First-principles data

[r²SCAN] GaY6P2Se3 [C2/m, no. 12]: E_F-referenced center of mass of the occupied P 3p partial DOS = -3.23 eV, number of electrons in occupied 4p states per Se atom = 4.7, E_F-referenced center of mass of the occupied Se 4p partial DOS = -4.56 eV
[r²SCAN] U2PtC2 [I4/mmm]: E_F-referenced center of mass of the occupied C 2p partial DOS = -2.99 eV
[r²SCAN+rVV10] La4BiTe2S [P2/m]: E_F-referenced center of mass of the occupied S 3p partial DOS = -4.63 eV
[r²SCAN+rVV10] potassium scandium hafnium telluride K3Sc2HfTe6 [C2/m, no. 12]: E_F-referenced center of mass of the occupied Te 5s partial DOS = -11.91 eV, number of electrons in occupied 5p states per Te atom = 4.8, E_F-referenced center of mass of the occupied Te 5p partial DOS = -3.52 eV
[r²SCAN+rVV10] silver magnesium tin selenide AgMg2SnSe4 [I-42m, no. 121]: E_F-referenced center of mass of the occupied Se 4p partial DOS = -3.59 eV
[r²SCAN+rVV10] La4P2Te [R-3m, no. 166]: E_F-referenced center of mass of the occupied Te 5s partial DOS = -11.75 eV, number of electrons in occupied 5p states per Te atom = 4.4, E_F-referenced center of mass of the occupied Te 5p partial DOS = -3.44 eV
[r²SCAN] Gd5C6Cl3 [C2/m, no. 12]: E_F-referenced center of mass of the occupied Cl 3p partial DOS = -5.61 eV
[r²SCAN+rVV10] Y4GeAsTe2 [P2/m, no. 10]: E_F-referenced center of mass of the occupied As 4s partial DOS = -11.27 eV, number of electrons in occupied 4p states per As atom = 4.0, E_F-referenced center of mass of the occupied As 4p partial DOS = -3.18 eV, number of electrons in occupied 5s states per Te atom = 1.6, E_F-referenced center of mass of the occupied Te 5s partial DOS = -12.38 eV, number of electrons in occupied 5p states per Te atom = 4.6
[r²SCAN+rVV10] yttrium bismuth arsenide Y3Bi2As [I4/mmm, no. 139]: E_F-referenced center of mass of the occupied As 4s partial DOS = -10.51 eV, number of electrons in occupied 4p states per As atom = 4.0, E_F-referenced center of mass of the occupied As 4p partial DOS = -2.50 eV
[r²SCAN+rVV10] InTe2Se [P21/m, no. 11]: E_F-referenced center of mass of the occupied Te 5p partial DOS = -3.19 eV, number of electrons in occupied 4p states per Se atom = 4.5, E_F-referenced center of mass of the occupied Se 4p partial DOS = -3.50 eV
[r²SCAN+rVV10] NbTeSe2 [P2/m, no. 10]: E_F-referenced center of mass of the occupied Se 4p partial DOS = -3.51 eV
[r²SCAN+rVV10] BiSn4SbTe2 [P2/m, no. 10]: E_F-referenced center of mass of the occupied Bi 6p partial DOS = -2.75 eV, number of electrons in occupied 5s states per Sb atom = 1.6, E_F-referenced center of mass of the occupied Sb 5s partial DOS = -9.21 eV, number of electrons in occupied 5p states per Sb atom = 3.4, E_F-referenced center of mass of the occupied Sb 5p partial DOS = -2.85 eV, number of electrons in occupied 5s states per Te atom = 1.8
[r²SCAN+rVV10] bismuth titanium sulfide BiTiS2 [P3m1, no. 156]: E_F-referenced center of mass of the occupied S 3p partial DOS = -4.03 eV
[r²SCAN] Hf4C2BiSb [P-6m2, no. 187]: E_F-referenced center of mass of the occupied Bi 6p partial DOS = -3.69 eV, number of electrons in occupied 5s states per Sb atom = 1.5, E_F-referenced center of mass of the occupied Sb 5s partial DOS = -10.01 eV, number of electrons in occupied 5p states per Sb atom = 3.5, E_F-referenced center of mass of the occupied Sb 5p partial DOS = -3.49 eV
[r²SCAN+rVV10] yttrium tin bismuth telluride Y6SnBi2Te3 [C2/m, no. 12]: E_F-referenced center of mass of the occupied Te 5p partial DOS = -4.37 eV
[r²SCAN+rVV10] cesium neptunium tin selenide Cs3Np3SnSe8 [R-3m, no. 166]: E_F-referenced center of mass of the occupied Sn 5s partial DOS = -6.24 eV, number of electrons in occupied 5p states per Sn atom = 1.8, number of electrons in occupied 4p states per Se atom = 4.7, E_F-referenced center of mass of the occupied Se 4p partial DOS = -2.61 eV